DFT results

r²SCAN predicts that Ta3W2 (I4/mmm, No. 139) has a volume of 17.0 Å³ per atom.
DD-RSH-CAM predicts that Mg2HgZn5Se8 (P3m1, No. 156) (under uniaxial strain of +3% in the [11-20] direction) has a calculated band gap Eg of 1.95 eV.
MS0 predicts that Y3CuZn2Al3 (P-62m, No. 189) has a volume of 19.7 Å³ per atom.
r²SCAN predicts that ordered AlP0.5Sb0.5 (R3m, No. 160) (uniaxial strain ∥ [0001]: +2.25%, transverse dimensions constant) has a lowest zone-center optical phonon frequency (negative if imaginary) of 49.51 1/cm.
r²SCAN predicts that alpha-PbO2-type SnO2 (Pbcn, No. 60) (remark: without LO-TO splitting) has a highest Γ-point phonon frequency of 744 1/cm. In experiments on SnO2 (rutile, P42/mnm), the highest zone-centre phonon is 782 cm⁻¹ (single crystal, B2g, Raman active).
r²SCAN gives Al3PAsSb (Cm, No. 8) a calculated density of 3.555 g cm⁻³, a ⟨dNN⟩ of 2.441 Å, a lattice parameter a of 13.54 Å, a b-axis length of 4.081 Å, a cell length c of 5.768 Å and a conventional unit cell angle β of 115.2 °.
GGA-PBEsol gives CdZnGeS4 (I-4) a CBM effective mass of 0.20 m₀.
r²SCAN predicts that HfMo2VC4 (I4/mmm) has a calculated density of 9.280 g cm⁻³, a ⟨dNN⟩ of 2.157 Å, a lattice parameter a of 4.392 Å, a cell length c of 8.710 Å and an average distance from the Mo site to its 6 nearest neighbors of 2.190 Å.
SOGGA11 gives corundum-type V2O3 an electronic density of states near the Fermi level (within about 0.2 eV) of 0.660 states/eV per atom, a spin polarization ratio near the Fermi energy of 59.26 % and a max. atomic spin moment ms of 1.062 μ_B. When it is measured, the ordered moment is 1.2 μB (for V).
HSE gives Cd2ZnSeSTe (C2, No. 5) a highest Γ-point phonon frequency of the simulation cell of 274.5 1/cm and an energy of mixing ΔE_mix (reference states: Cd2ZnS2Te and Cd2ZnSe2Te, both in space group Imm2) of 0.452 meV/atom.
GGA-PBEsol gives Ta4AlGa (I422) a ΔHf of -0.21 eV/atom.
Stillinger-Weber (force field) gives Cd4SSe2Te (P-4m2, No. 115) a volume of 28.4 Å³ per atom.